Calculated properties

When a neutral vacant Al site in galaxite (manganese(II) aluminate) (56-site supercell) is calculated with DFT (r2SCAN) (remark: doubtful), the net magnetic moment of the simulation cell (spin only) is 0.002 μ_B and the largest atomic spin magnetic moment is 3.865 μ_B.
When N at the O position (4-fold site) in Zn2Na2O3 (P43212, tetragonal) (1/12 substitution) is calculated with DFT (PBEsol), the net magnetic moment of the simulation cell (spin only) is 0.998 μ_B and the largest atomic spin magnetic moment is 0.494 μ_B.
We ran DFT (r2SCAN) on a neutral vacant Se site in SrSe (strontium monoselenide) (Fm-3m, cubic) (32-site supercell) (remark: doubtful) and found that its net magnetic moment of the simulation cell (spin only) is 0.000 μ_B.
We ran DFT (PBEsol) on a neutral Si-on-Bi antisite in Bi4Si3O12 (I-43d) (38-atom cell) and found that its net magnetic moment of the simulation cell (spin only) is 0.999 μ_B and its largest atomic spin magnetic moment is 0.324 μ_B.
We ran DFT (PBE) on Si at the P position in Al2NP (P3m1, trigonal) (doped with 11.1% silicon) (remark: doubtful) and found that its net magnetic moment of the simulation cell (spin only) is 0.270 μ_B and its largest atomic spin magnetic moment is 0.040 μ_B.
We ran HSEsol on Pb substituting for In (site 1 of 4) in In5Al3P7As (Cm) (20% Pb) (remark: doubtful) and found that its net magnetic moment of the simulation cell (spin only) is 0.111 μ_B and its largest atomic spin magnetic moment is 0.015 μ_B.
When a neutral vacant Pb site (site 1 of 2) in ordered K0.5Na0.5Li3PbO4 (P1, triclinic) (36-site supercell) is calculated with DFT (PBEsol), the net magnetic moment of the simulation cell (spin only) is 4 μ_B and the largest atomic spin magnetic moment is 0.728 μ_B.
We ran WC on As substituting for Te in a sheet of MoTe2 (12.5% As) (remark: doubtful: the moment doesn't fit the electron count, so bands are partly filled on this k-mesh) and found that its net magnetic moment of the simulation cell (spin only) is 0.757 μ_B and its largest atomic spin magnetic moment is 0.139 μ_B.
When a neutral Cd vacancy in spinel CdIn2O4 (Fd-3m) (28-atom cell) is calculated with DFT (PBE), the net magnetic moment of the simulation cell (spin only) is 2 μ_B and the largest atomic spin magnetic moment is 0.505 μ_B.
We ran DFT (PBE) on a neutral Ge interstitial in beta-Ge3N4 (P63/m) (28-atom cell) (remark: doubtful) and found that its net magnetic moment of the simulation cell (spin only) is 0.389 μ_B and its largest atomic spin magnetic moment is 0.287 μ_B.
We ran DFT (r2SCAN) on B at the C position in CsCNS (Pnma, orthorhombic) (1/8 substitution) and found that its net magnetic moment of the simulation cell (spin only) is 1 μ_B and its largest atomic spin magnetic moment is 0.301 μ_B.
When Te at the As position in boron subarsenide (B6As) (1/4 substitution) is calculated with DFT (PBEsol) (remark: doubtful), the net magnetic moment of the simulation cell (spin only) is 0.286 μ_B and the largest atomic spin magnetic moment is 0.034 μ_B.
When Sc substituting for Ca in CaMgF4 (P4/mmm) (1 in 4) is calculated with DFT (r2SCAN), the net magnetic moment of the simulation cell (spin only) is 0.968 μ_B and the largest atomic spin magnetic moment is 0.764 μ_B.
When As at the Se position in NaCl-type calcium monoselenide (1/16 substitution) is calculated with WC (remark: doubtful: the moment doesn't fit the electron count, so bands are partly filled on this k-mesh), the net magnetic moment of the simulation cell (spin only) is 0.779 μ_B and the largest atomic spin magnetic moment is 0.291 μ_B.
When C substituting for N in wurtzite AlN (P63mc) (4.17% C) is calculated with PBE+D3, the net magnetic moment of the simulation cell (spin only) is 1 μ_B and the largest atomic spin magnetic moment is 0.524 μ_B.
We ran DFT (PBEsol) on In substituting for Ti (3-fold site) in NaBiTi2O6 (R3) (1 in 8) and found that its net magnetic moment of the simulation cell (spin only) is 0.999 μ_B and its largest atomic spin magnetic moment is 0.149 μ_B.
We ran DFT (PBE) on Pb at the Ga position in InGaZnO4 (indium gallium zinc oxide) (R3m, rhombohedral) (1/4 substitution) (remark: doubtful) and found that its net magnetic moment of the simulation cell (spin only) is 0.119 μ_B and its largest atomic spin magnetic moment is 0.026 μ_B.
When Cu substituting for Mg (site 3 of 3) in MgZnO2 (Pm) (1 in 6) is calculated with DFT (r2SCAN), the net magnetic moment of the simulation cell (spin only) is 1 μ_B and the largest atomic spin magnetic moment is 0.667 μ_B.
When K substituting for Ba (12-fold site) in Ba3SrNb2O9 (P-3m1) (1 in 6) is calculated with hybrid DFT (HSE06) (remark: doubtful), the net magnetic moment of the simulation cell (spin only) is 1 μ_B and the largest atomic spin magnetic moment is 0.196 μ_B.
We ran DFT (LDA) on Mg at the Al position (site 1 of 2) in CdAl2S4 (cadmium aluminum sulfide) (I-4, tetragonal) (1/10 substitution) (remark: doubtful) and found that its net magnetic moment of the simulation cell (spin only) is 0.329 μ_B and its largest atomic spin magnetic moment is 0.026 μ_B.
When Bi at the Sn position in ordered Sn0.5Si0.5O2 (Cmmm, orthorhombic) (+1% biaxial strain in the (001) plane ({001} in the parent tetragonal cell), 1/4 doping) is calculated with DFT (PBEsol) (remark: doubtful), the net magnetic moment of the simulation cell (spin only) is 0.251 μ_B and the largest atomic spin magnetic moment is 0.056 μ_B.
We ran DFT (LDA) on a neutral vacant C site (next to 3 Si and 1 Ti) in TiSiC2 (P3m1, trigonal) (biaxially strained by -1.5% in the (0001) plane (ordered-cell indices), supercell of 32 atoms) (remark: doubtful: the moment doesn't fit the electron count, so bands are partly filled on this k-mesh) and found that its net magnetic moment of the simulation cell (spin only) is 0.592 μ_B and its largest atomic spin magnetic moment is 0.137 μ_B.
We ran DFT (PBE) on a neutral F interstitial in monoclinic hafnium(IV) oxide (P21/c, monoclinic) (24-site supercell) and found that its net magnetic moment of the simulation cell (spin only) is 1 μ_B and its largest atomic spin magnetic moment is 0.532 μ_B.
We ran DFT (PBEsol) on C substituting for N (site 2 of 6) in ScAlN2 (P3m1) (1 in 18) and found that its net magnetic moment of the simulation cell (spin only) is 1 μ_B and its largest atomic spin magnetic moment is 0.334 μ_B.
We ran DFT (PBEsol) on a neutral Co vacancy in RuCo3Si4 (R3) (32-atom cell) and found that its net magnetic moment of the simulation cell (spin only) is 2.116 μ_B and its largest atomic spin magnetic moment is 0.242 μ_B.
When a neutral vacant Al site (next to 2 As and 2 P) in ordered AlP0.25As0.75 (Amm2, orthorhombic) (32-site supercell) is calculated with DFT (PBEsol) (remark: doubtful), the net magnetic moment of the simulation cell (spin only) is 0.440 μ_B and the largest atomic spin magnetic moment is 0.048 μ_B.
We ran DFT (PBEsol) on Mn at the Zn position in PtZnF6 (R-3, rhombohedral) (1/4 substitution) (remark: doubtful) and found that its net magnetic moment of the simulation cell (spin only) is 5 μ_B and its largest atomic spin magnetic moment is 3.798 μ_B.
When a neutral Si vacancy (site 1 of 2) in GeSi3O8 (C2/m) (36-atom cell) is calculated with DFT (PBEsol) (remark: doubtful: the moment doesn't fit the electron count, so bands are partly filled on this k-mesh), the net magnetic moment of the simulation cell (spin only) is 3.15 μ_B and the largest atomic spin magnetic moment is 0.315 μ_B.
We ran DFT (PBE) on Cd at the In position (site 3 of 3) in ordered In0.5Ga0.5P (P3m1, trigonal) (1/9 substitution) (remark: doubtful) and found that its net magnetic moment of the simulation cell (spin only) is 0.367 μ_B and its largest atomic spin magnetic moment is 0.026 μ_B.
When N substituting for O (next to 2 Hf) in Ba2HfZrO6 (P4/mmm) (1 in 18) is calculated with AM05, the net magnetic moment of the simulation cell (spin only) is 1 μ_B and the largest atomic spin magnetic moment is 0.635 μ_B.
When Cr at the Ni position in wolframite-type nickel tungsten oxide (1/4 substitution) is calculated with DFT (PBE), the net magnetic moment of the simulation cell (spin only) is 7.999 μ_B and the largest atomic spin magnetic moment is 2.729 μ_B.
We ran DFT (LDA) on a neutral vacant Mo site (site 4 of 4) in ordered MoS0.25Se1.75 (P3m1, trigonal) (36-site supercell) and found that its net magnetic moment of the simulation cell (spin only) is 0.031 μ_B and its largest atomic spin magnetic moment is 0.008 μ_B.